* trigonal ordered W0.5Mo0.5Se2 [P-3m1]: r2SCAN+SOC (remark: The undoped crystal's own electrons and holes change the coefficient by 10 μV/K or more up to 10¹⁸ per cm³ at 900 K, and the second set's often at heavier doping and lower temperature too. Those values hang on the gap, and on giving electrons and holes the same relaxation time. r2SCAN usually makes a gap too narrow. HSE06 gives these bands a gap of 1.31 eV) undoped conductivity over relaxation time (c, 600 K) 0.00015 ×10¹⁸ per Ω m s, undoped conductivity over relaxation time (c, 900 K) 0.0059 ×10¹⁸ per Ω m s
* tetragonal BCuHg2Se4 [I-4]: HSE06+SOC undoped conductivity over relaxation time (300 K) 4.9e-06 ×10¹⁸ per Ω m s, undoped conductivity over relaxation time (600 K) 0.0072 ×10¹⁸ per Ω m s, undoped conductivity over relaxation time (900 K) 0.11 ×10¹⁸ per Ω m s
* orthorhombic La2S5Zr [Pnma]: r2SCAN+SOC undoped conductivity over relaxation time (a, 600 K) 2.6e-06 ×10¹⁸ per Ω m s, undoped conductivity over relaxation time (b, 600 K) 4.5e-06 ×10¹⁸ per Ω m s, undoped conductivity over relaxation time (c, 600 K) 4.5e-06 ×10¹⁸ per Ω m s
* trigonal AsO6SrV [P-31c]: r2SCAN+SOC (remark: The holes are so heavy that they may hop rather than move in bands, which the calculation assumes) undoped conductivity over relaxation time (900 K) 8.1e-05 ×10¹⁸ per Ω m s
* orthorhombic CuHfSe3Tl [Cmcm]: r2SCAN+SOC (remark: The undoped crystal's own electrons and holes change the coefficient by 10 μV/K or more up to 10¹⁸ per cm³ at 600 K and up to 10¹⁹ at 900 K, and the second set's often at heavier doping and lower temperature too. Those values hang on the gap, and on giving electrons and holes the same relaxation time. r2SCAN usually makes a gap too narrow. HSE06 gives these bands a gap of 1.19 eV) undoped conductivity over relaxation time (a, 300 K) 1.4e-05 ×10¹⁸ per Ω m s, undoped conductivity over relaxation time (b, 300 K) 4.8e-07 ×10¹⁸ per Ω m s